DFT results

At the r2SCAN meta-GGA level, Ta3Ir4Al (P4/mmm, #123) shows a width of the hyperbolic range of photon energy of 0.00 eV, a chroma C* of 3, a lightness L* of 76.7, a redness a* of -1, a yellowness b* of -2 and a least plasma energy over polarisations of 4.25 eV.